| Compound | System | Functional | Remark | Result |
|---|---|---|---|---|
| 4H-carborundum | O_C, 4H polytype, charge +1, spin 1/2, on the hexagonal site of C, about Cs symmetry, nucleus: Si with 4 C at 1.88 to 1.89 Å, 3.09 Å from the atom with the most spin, mean of 2 alike | PBEsol on HSE06 geometries | the isotropic part lacks core polarization | ²⁹Si Fermi contact term -36.7 MHz; A_dip(²⁹Si) (A∥ = A_iso + 2A_dip) -1.22 MHz |
| wurtzite ZnO with Mg on 50% of the cation sites | (0001) film at +3% biaxial strain, one quasi-random Zn24Mg24O48 cell | r2SCAN+rVV10 | not checked against measurements | open-circuit LA velocity along c, vL^D 6.13 km s⁻¹ |
| clean (0001) facet of Ru | AlCl3 adsorbed on a full inhibitor layer of (dimethylamino)trimethylsilane (bound by SiMe3(NMe2) → SiC5H14N* + ½ H2; 1.9 per nm²), less one molecule per cell,, A = 1.57 nm² per cell | r2SCAN+rVV10 | - | shortest adsorbate–surface Cl–Ru distance (Cl of the adsorbate, Ru of the surface) 2.50 Å; shortest adsorbate–surface Al–Ru distance (Al of the adsorbate, Ru of the surface) 2.47 Å; vertical distance of the precursor's Al above the undisturbed layer's highest heavy atom -2.4 Å; q_Bader of the adsorbed molecule -0.07 e |
| gas-phase addition Ta((CH3)3CN)(N(CH3)2)3 + HI → Ta((CH3)3CNH)(N(CH3)2)3I | - | ωB97X-D3(BJ) | - | hydrogen–iodine distance across the broken bond in the product 2.80 Å; Mayer bond index for the cleaved H-I bond in the product 0.00; d(Ta–I) of the new bond in the product 2.85 Å; product Mayer bond order for the newly created Ta–I bond 0.84; d(H–N) of the new bond in the product 1.01 Å; product Mayer bond order for the newly created H–N bond 0.90 |